Simulation summary

At the HSE06+BSE level, La2AsPO8 in I-4 (-1% uniaxial strain along [100]) (remark: doubtful) shows an exciton binding energy (lowest direct state) of 1.033 eV, an E_opt (first bright exciton) of 5.592 eV and a 589 nm refractive index with excitonic contributions included of 1.931. At the PBE+U level, Gd2AuAs3 in Pnma shows a net magnetic moment μ of 0.00 μB per atom.